Crystal  Symmetry  System  Functional  Remark  Result
rhombohedral HfMoNa2O6  R3  uniaxial strain ∥ [1-100]: +1.5%  PBEsol  -  lattice parameter c 13.51 angstrom; density 5.791 g cm⁻³; mean NN distance 2.028 angstrom; shortest center-to-vertex distance in the Na coordination polyhedron 2.411 angstrom; longest center-to-vertex distance in the Na coordination polyhedron 2.498 angstrom; average transverse strain -0.603 %
GePbTe2Tl2  -  ultrathin sheet, uniaxial Δa/a_0 = +2.4% at fixed transverse dimensions, with a the shortest lattice vector  PBE  doubtful  electronic DOS in a window of about ±0.2 eV centered on the Fermi energy 0.065 states/eV per atom
tetragonal AlFe2Mo  I4/mmm  +2.25% (001) biaxial strain  PBEsol  -  relative change in the (001) interplanar spacing -1.572 %
tetragonal AsAuLi2Te4  P-42m  under biaxial strain of -2.4% in the (110) plane, other dimensions fixed  PBE+D4  -  electronic DOS in a window of about ±0.2 eV centered on the Fermi energy 0.450 states/eV per atom; ΔE vs. the undeformed cell 6.154 meV per atom; mean biaxial stress (tension positive) -1.238 GPa
trigonal AuPd3Sn2  P-3m1  under uniaxial strain of +2% in the [1-100] direction, other dimensions fixed  PBEsol  -  electronic DOS in a window of about ±0.2 eV centered on the Fermi energy 0.361 states/eV per atom; ΔE vs. the undeformed cell 3.908 meV per atom; tension-positive uniaxial stress 3.685 GPa
monoclinic AsBiCs2O4  C2  same cell size and shape as Cs2BiSbO4  PBEsol  -  hole eff. mass (directional harmonic avg.) 2.239 mₑ
TaNb2VO10  Pm  at 6 GPa  r²SCAN  -  unit-cell parameter a 3.730 angstrom; lattice constant b 3.635 angstrom; lattice parameter c 12.56 angstrom; density 5.680 g cm⁻³; mean NN distance 1.859 angstrom; shortest center-to-vertex distance in the Ta coordination polyhedron 1.885 angstrom
tetragonal HZO  P-4m2  uniaxial strain ∥ [110]: -0.8%  PBE  -  electron effective mass m* 0.89 mₑ